1. Pb3SnSe4 (space group #139), (100) slab, 9.1 Å thick layer: DFT-PBEsol computed minimum direct band gap 0.327 eV